[Hartree-Fock] RbBC4N4 (rubidium tetracyanoborate) in #88, neutral antisite C on the B sublattice, 40-atom cell: total spin moment per cell = 1 Bohr magnetons, largest single-site spin moment (m_max) = 0.107 Bohr magnetons
[r2SCAN] intermetallic Ta2RuCoNi4 in #65: calculated density = 12.70 g/cm3, nearest-neighbor distance averaged over all atoms = 2.554 Å, cell parameter a = 7.268 Å, lattice parameter b = 7.534 Å, c-axis lattice parameter = 3.615 Å, mean nearest-neighbour (NN) distance of cobalt for a coordination number of 12 = 2.578 Å
[CHGNet 0.3.0 (machine-learned potential)] Pb2UCoO6 (lead uranium cobalt oxide) in #225: frequency of the highest optical mode at Γ in the computed cell = 761.0 1/cm
[PBEsol] intermetallic Pt3RhNi2Al6 in #107: density of states within about 0.4 eV of the Fermi energy = 0.386 states/eV per atom, frequency of the highest optical mode at Γ in the computed cell = 359.5 1/cm
[r2SCAN] orthorhombic SrCuO2, Ag substitutional on Sr, 1 in 8: cell parameter a = 3.583 Å, lattice parameter b = 16.18 Å, c-axis lattice parameter = 3.882 Å, mean dopant–neighbour distance over the 7 closest atoms = 2.661 Å, volumetric strain based on volume per atom = -1.282 %
[WC] (101) intermetallic Y5Zn surface in #123, 10.2 Å film (remark: doubtful: it includes the strain energy of another functional's geometry): surface energy γ = 1.2 J/m2
[PBEsol] Hf4SiN2 in Cmcm, neutral Si vacancy, 42-atom cell, from the pure elements: formation enthalpy = 2.2 eV
[LDA] CaSb3 (calcium antimonide) in #12, neutral Ca-site vacancy, 32-atom cell: density of states within about 0.4 eV of the Fermi energy = 0.309 states/eV per atom
[PBEsol] YAgS2 (yttrium silver sulfide) in #156, Zn substitutional on Ag, 1 in 9: substitutional energy = 0.5 eV
[MS-B86bl] HfZrPtSe6 (hafnium zirconium platinum selenide) in #8: calculated largest gap near E_F = 0.783 eV, calculated electronic gap between occupied and empty levels = 0.783 eV
[PBEsol] CsRbCaCl4 (cesium rubidium calcium chloride) in #107, (100) slab, 8.0 Å film: electron affinity χ = 1.4 eV
[HSE12s] Ca2MnBr6 (calcium manganese bromide) in #12, sheet, 2 layers: magnetization M = 0.6 μB per atom
[r2SCAN] IrAg2Zn5 in C2/m, Fe substituting for Ir, 1 in 4: substitutional energy = 1.1 eV
[PBEsol] (100) intermetallic Mg2YAu2 surface in #139, 6.1 Å film: calculated bandgap energy = 0.0 eV
[WC] Ni2HfGe2 (nickel hafnium germanide) in #129, (100) slab, 3.8 Å film: density of states within about 0.2 eV of the Fermi energy = 0.656 states/eV per atom
[OFR2] Ba5Al5Si in P-6m2, neutral Ba vacancy (16-fold site), 44-atom cell, from the pure elements (remark: doubtful: it includes the strain energy of another functional's geometry): formation enthalpy = 1.5 eV